Simulation summary

Crystal & Case & Method & Remark & Isotropic ¹⁷O hyperfine coupling [MHz] & Principal ¹⁷O hyperfine value (smallest in size) [MHz] & Principal ¹⁷O hyperfine value (middle in size) [MHz] & Principal ¹⁷O hyperfine value (largest in size) [MHz] \\
\hline
non-crystalline InGaZnO$_4$ formed by cooling at 270 kelvin per picosecond & O atom (neighbours Ga at 1.84 Å (which has 2 O), Ga at 1.94 Å (5 O), In at 2.18 Å (6 O); 2.68 Å from the defect) at an O vacancy holding one H (charge 0; as H on metal; the missing O was bonded to 1 In, 1 Ga and 1 Zn; nearest metals Ga at 1.3 Å, Zn at 2.2 Å, In at 2.3 Å, In at 3.1 Å and Ga at 3.5 Å) & HSE06 on r2SCAN geometries & not checked against measurements; a learned potential made the glass; it may ionize in a larger cell; this form is never the stable one in HSE06 & -45.7 & -32.5 & -33.1 & -71.3 \\
amorphous In-Ga-Zn oxide (In:Ga:Zn = 1:3:6) & O atom (neighbours Ga at 1.84 Å (which has 4 O), Ga at 1.88 Å (3 O), Zn at 1.97 Å (4 O); 3.0 Å from the defect) at an O vacancy holding one H (charge 0; as H on metal; the missing O was bonded to 1 Ga and 3 Zn; nearest metals Zn at 1.6 Å, Ga at 1.8 Å, Zn at 2.2 Å, Zn at 2.7 Å and Zn at 3.5 Å) & r²SCAN & not checked against measurements; a learned potential made the glass; this form is never the stable one in HSE06 & -40.1 & -32.2 & -32.4 & -55.6 \\
amorphous Ga-Zn mixed oxide with a molar Ga-to-Zn ratio of 1:1 & O atom (neighbours Ga at 1.82 Å (which has 4 O), Ga at 1.85 Å (3 O), Zn at 1.90 Å (4 O); 3.31 Å from the defect) at an O vacancy holding one H (charge 0; as H on metal; the missing O was bonded to 3 Ga; nearest metals Ga at 1.9 Å, Ga at 2.0 Å, Ga at 2.4 Å, Zn at 2.9 Å and Zn at 3.4 Å) & LAK on r2SCAN geometries & not checked against measurements; a learned potential made the glass; it may ionize in a larger cell; this form is never the stable one in HSE06 & -102 & -95.0 & -95.0 & -116 \\
amorphous Ga-Zn mixed oxide with a molar Ga-to-Zn ratio of 2:1 & O atom (neighbours Ga at 1.85 Å (which has 4 O), Ga at 1.87 Å (3 O), Zn at 2.15 Å (5 O); 3.6 Å from the defect) at an O vacancy holding one H (charge 0; as H on metal; the missing O was bonded to 2 Ga and 1 Zn; nearest metals Ga at 1.8 Å, Ga at 1.9 Å, Zn at 3.3 Å, Ga at 3.3 Å and Ga at 3.3 Å) & LAK on r2SCAN geometries & not checked against measurements; a learned potential made the glass; the structure isn't a minimum in HSE06; it may ionize in a larger cell; this form is never the stable one in HSE06 & -67.2 & -54.5 & -55.0 & -92.1 \\
amorphous indium gallium zinc oxide with an atomic ratio of In:Ga:Zn = 2:3:1 & O atom (neighbours Ga at 1.85 Å (which has 4 O), Ga at 1.85 Å (5 O), In at 2.12 Å (3 O); 4.66 Å from the defect) at an O vacancy holding one H (charge 0; as H on metal; the missing O was bonded to 1 In and 2 Ga; nearest metals Ga at 1.8 Å, Ga at 2.0 Å, In at 2.5 Å, In at 2.6 Å and Ga at 3.5 Å) & HSE06 on r2SCAN geometries & not checked against measurements; a learned potential made the glass; it may ionize in a larger cell; this form is never the stable one in HSE06 & -95.0 & -86.0 & -87.0 & -113 \\
amorphous Ga-Zn mixed oxide with a molar Ga-to-Zn ratio of 1:5 & O atom (neighbours Zn at 1.96 Å (which has 3 O), Zn at 1.99 Å (4 O), Zn at 2.00 Å (4 O), Zn at 2.01 Å (4 O); 2.19 Å from the defect) at an O vacancy holding one H (charge 0; as H on metal; the missing O was bonded to 4 Zn; nearest metals Zn at 1.8 Å, Zn at 1.9 Å, Zn at 2.1 Å, Zn at 2.4 Å and Zn at 3.6 Å) & LAK on r2SCAN geometries & not checked against measurements; a learned potential made the glass; this form is never the stable one in HSE06 & -75.0 & -64.0 & -65.0 & -97.0 \\
amorphous indium gallium zinc oxide with an atomic ratio of In:Ga:Zn = 3:2:1 & O atom (neighbours Zn at 1.96 Å (which has 3 O), In at 2.12 Å (5 O), In at 2.25 Å (5 O), In at 2.26 Å (6 O); 2.36 Å from the defect) at an O vacancy holding one H (charge 0; as H on metal; the missing O was bonded to 1 In, 1 Ga and 2 Zn; nearest metals Zn at 1.9 Å, Ga at 1.9 Å, Zn at 2.4 Å, In at 2.4 Å and Ga at 2.6 Å) & r²SCAN & not checked against measurements; a learned potential made the glass; this form is never the stable one in HSE06 & -33.4 & -22.9 & -23.1 & -54.1 \\
amorphous indium gallium zinc oxide with an atomic ratio of In:Ga:Zn = 4:1:1 & O atom (neighbours In at 2.11 Å (which has 5 O), In at 2.15 Å (5 O), In at 2.19 Å (6 O); 2.65 Å from the defect) at an O vacancy with one H 2.0 Å away (charge 0; as H on metal; the missing O was bonded to 3 In and 1 Zn; the metals nearest to the vacant site are In at 1.9 Å, Ga at 1.9 Å, In at 2.5 Å, In at 3.0 Å and Zn at 3.0 Å) & r²SCAN & not checked against measurements; a learned potential made the glass; the structure isn't a minimum in HSE06; it may ionize in a larger cell; this form is never the stable one in HSE06 & -35.0 & -21.2 & -21.4 & -62.2 \\